Task: estimate the DFT (PBE) result for tetragonal LaNbO4 (space group P-4m2, No. 115) (remark: doubtful).
Answer: direction-averaged hole mass mh (harmonic mean) 6.157 m_0

Task: estimate the DFT (PBEsol) result for trigonal TiSi2C3 (space group P3m1, No. 156) (-1.5% biaxial strain in the (0001) plane) (remark: doubtful).
Answer: direction-averaged hole mass mh (harmonic mean) 0.837 m_0

Q: What does DFT (PBEsol) give for tetragonal KLaHf2O6 (space group P4/mmm, No. 123) (remark: doubtful)?
A: The direction-averaged hole mass mh (harmonic mean) is 1.562 m_0.

Q: What does DFT (LDA) give for tetragonal ordered Hf0.25Zr0.75S2 (space group P-4m2, No. 115) (remark: doubtful)?
A: The direction-averaged hole mass mh (harmonic mean) is 0.328 m_0.

Q: What does DFT (PBE) give for rhombohedral In4SiGe3O14 (space group R-3m, No. 166) (-2% uniaxial strain along [1-100]) (remark: doubtful)?
A: The direction-averaged hole mass mh (harmonic mean) is 2.470 m_0.

Task: estimate the BLYP result for orthorhombic Pb3HfTi2O9 (space group Cmmm, No. 65) (remark: doubtful).
Answer: direction-averaged hole mass mh (harmonic mean) 1.730 m_0

Q: What does DFT (PBE) give for trigonal In3AlGa2N6 (space group P31m, No. 157) (+1.5% uniaxial strain along [0001])?
A: The direction-averaged hole mass mh (harmonic mean) is 0.257 m_0.

Q: What does revTPSS give for cubic perovskite CaHfO3 (space group Pm-3m) (remark: doubtful)?
A: The direction-averaged hole mass mh (harmonic mean) is 1.238 m_0.

Task: estimate the GLLB-SC result for monoclinic Sc2Ti2O7 (space group C2/m, No. 12) (+1.5% biaxial strain in the (010) plane) (remark: doubtful).
Answer: direction-averaged hole mass mh (harmonic mean) 1.931 m_0

Task: estimate the DFT (LDA) result for InGaAl2O6 (space group Cm).
Answer: direction-averaged hole mass mh (harmonic mean) 1.029 m_0

Q: What does DFT (PBEsol) give for rhombohedral ordered Sc0.6Al0.4N (space group R-3m, No. 166) (+1.5% shear strain between [1-100] and [0001])?
A: The direction-averaged hole mass mh (harmonic mean) is 0.442 m_0, the ΔE vs. the undeformed cell is 1.027 meV/atom and the shearing stress is 2.189 GPa.

Task: estimate the SCAN result for AlB3N4 (space group P-4m2).
Answer: direction-averaged hole mass mh (harmonic mean) 0.831 m_0

Task: estimate the DFT (PBE) result for hexagonal In2GaAlS6 (space group P-6m2, No. 187).
Answer: direction-averaged hole mass mh (harmonic mean) 0.886 m_0

Q: What does DFT (LDA) give for orthorhombic Ge2NF (space group Pmn2_1, No. 31)?
A: The direction-averaged hole mass mh (harmonic mean) is 0.608 m_0.

Q: What does PBE+D3(BJ) give for CuZn2GaS4 (space group I-42m) (+2% uniaxial strain along [001], other dimensions held)?
A: The direction-averaged hole mass mh (harmonic mean) is 0.442 m_0.

Task: estimate the DFT (PBEsol) result for rhombohedral ReLi2Cl6 (space group R-3, No. 148) (remark: not the ground state).
Answer: direction-averaged hole mass mh (harmonic mean) 2.018 m_0 and maximum atom-resolved spin moment 2.450 μB